DFT results

ZnMnAs [P4/nmm]; r2SCAN; calculated VBM–CBM gap: 0.00 eV
Zn2LaSbO6 [#148]; PBEsol; calculated VBM–CBM gap: 2.69 eV